DFT results

HSE06 hybrid DFT gives Rb2CuAlP2 (Ibam) a calculated direct gap Eg^dir of 1.64 eV and a calculated band-gap energy (incl. SOC) of 1.60 eV. HSE06 hybrid DFT predicts that aluminium vanadate (AlVO4) (C2/m, No. 12) has a calculated Eg of 3.87 eV. r2SCAN shifted to the HSE06 gap gives Ac3Nb2N5S2 (I4/mmm) a n⊥c (λ = 589 nm) of 3.30 and a n (E ∥ c, λ = 589 nm) of 3.17. r2SCAN meta-GGA predicts that Ca3LaZn8 (R3m, No. 160) (remark: metallic, and in good metals electrons carry most of the heat) has a B/G of 1.63, a speed of longitudinal sound waves of 4.32 km/s, a transverse sound velocity of 2.51 km/s, a vm of 2.78 km/s, a Debye temperature θD of 305 K and an amorphous limit of the lattice thermal conductivity of 0.70 W m⁻¹ K⁻¹. r2SCAN+rVV10 gives silicon dichloride (SiCl2) (Pnma, No. 62) a hole eff. mass (b direction) of 0.24 m0, an effective hole mass parallel to a of 3.5 m0 and an effective hole mass along the crystallographic c axis of 17 m0. r2SCAN meta-GGA gives manganese antimonide (MnSb) (Pmma, No. 51) a worst-axis resistivity scaling figure of merit ρ0 × λ of 66.7 ×10⁻¹⁶ Ω m². r2SCAN meta-GGA gives La2SnSi2 (Cmmm) an interband contribution to ε2 at 0.5 eV of 36, an interband contribution to ε2 at 0.75 eV of 30, an interband contribution to ε2 at 1 eV of 28, an interband contribution to ε2 at 1.25 eV of 26, an interband contribution to ε2 at 1.5 eV of 27 and an interband contribution to ε2 at 2 eV of 25. r2SCAN meta-GGA predicts that V6Si5 (Ibam, No. 72) has an interband contribution to ε2 at 0.5 eV of 62, an interband contribution to ε2 at 0.75 eV of 45, an interband contribution to ε2 at 1 eV of 38, an interband contribution to ε2 at 1.25 eV of 30, an interband contribution to ε2 at 1.5 eV of 25 and an interband contribution to ε2 at 2 eV of 21. r2SCAN meta-GGA predicts that lutetium molybdate (Lu2Mo3O12) (Pbcn, No. 60) has an average partial charge on lutetium by Bader partitioning of 2.32 e, an average partial charge on molybdenum by Bader partitioning of 2.78 e and an average partial charge on oxygen by Bader partitioning of -1.08 e. r2SCAN meta-GGA gives BaCaPd2As2 (P-3m1, No. 164) a size of the Ca NMR quadrupolar coupling CQ of 0.453 MHz, a Ca NQR frequency ν_NQR (highest line) of 0.097 MHz, an As-site Vzz of -9.43 ×10²¹ V/m², an arsenic electric field gradient (EFG) asymmetry parameter of 0.00, a size of the As NMR quadrupolar coupling CQ of 70.9 MHz and an As NQR frequency ν_NQR (highest line) of 35.4 MHz. r2SCAN meta-GGA gives Ag3ZrF8 (Pm-3m, No. 221) a mean Ag spin magnetic moment including the spin polarization it induces of 0.33 Bohr magnetons. r2SCAN meta-GGA predicts that Mo2Ni6Rh (C2/m, No. 12) has a heat of formation of -0.05 eV atom⁻¹. r2SCAN meta-GGA gives Li2CrUSe4 (P2/m, No. 10) an atomic volume of 21.6 Å³/atom. r2SCAN+U shifted to the HSE06 gap predicts that Ca3MgFe2(CO3)6 (P-1, No. 2) has a direct absorption onset at α = 1 μm⁻¹ of 4.52 eV, a calculated onset energy in excess of the band gap Eg of 0.51 eV, a direct absorption onset at α = 10 μm⁻¹ of 6.43 eV, an absorption coefficient at 589 nm from direct transitions of 0.00 per μm and an ideal solar cell efficiency for a 0.5 μm thick absorber with direct absorption only of 0.0 %. r2SCAN meta-GGA gives FrBePO4 (Pnma, No. 62) a P-site Vzz of 0.61 ×10²¹ V/m² and a phosphorus electric field gradient (EFG) asymmetry parameter of 0.52. r2SCAN meta-GGA gives TaRhPd2 (P4/mmm, No. 123) a 450 nm reflectance of 61 %, a 550 nm reflectance of 62 %, a 633 nm reflectance of 62 % and a 650 nm reflectance of 62 %.